Calculated properties

Crystal & Space group & Case & Method & Remark & Result \\
\hline
monoclinic ordered Mg$_{0.25}$Cd$_{0.25}$Zn$_{0.5}$O & #6 & nitrogen-for-oxygen substitution (next to 1 Cd, 2 Mg and 1 Zn), 1-in-16 replacement & AM05 & - & total spin magnetic moment of the cell 1 μB; maximum atom-resolved spin moment 0.508 μB \\
wurtzite AlAs(11$\bar{2}$0) & #186 & 4.0 Å thick & DFT (PBE) & doubtful: it includes the strain energy of another functional's geometry & E$_{surf}$ 0.55 J/m2 \\
Si3GeSn2 & I-4m2 & - & HSEsol & - & calculated direct gap E$_{g}$,dir 0.799 eV \\
Sb$_{2}$SeTe$_{2}$ & - & free-standing 2D crystal & DFT (PBEsol) & doubtful & CBM depth below vacuum 4.33 eV \\